Calculated properties

interstitial C at the C54-TiSi2(001)/N-terminated TiN(111) coincidence interface (1 solute per 1.38 nm², 7:19 surface-cell coincidence, twist 4.2°, TiN strain -3.1% and -3.6%, axes set so that a < b < c) was studied in GGA-PBEsol (remark: not checked against measurements; an idealized interface, with no sites tried inside the TiN), where its segregation energy of the most favorable segregation site, with respect to an interstitial site in bulk TiSi2 (negative for binding) equals -1.60 eV. Within r²SCAN, S at the asymmetric 82° grain boundary (-1 3 -2)/(-1 0 1) in C54 TiSi2 (lowest arrangement found, 4.97 solute atoms per nm², with a the shortest axis and c the longest) (remark: not checked against measurements; the solute changed the boundary's structure; counted from an added atom in the bulk, though it's lower there on a host's site; a lower structure may exist) is found to have a segregation energy from an interstitial site in bulk TiSi2 (negative if bound) (mean per solute atom) of -2.55 eV.